formula  symmetry  system  functional  remark  energy measured from that of the C2 ordering with an unlike-pair fraction of 50% [meV/atom]
Hg₂Ge₂PAs₃  C2, #5  ordered, space group C2, 42% unlike pairs  r²SCAN  -  3.617
Cu₂B₂S₃Se  P1, #1  -  vdW-DF3-opt2  doubtful: it includes the strain energy of another functional's geometry  3.265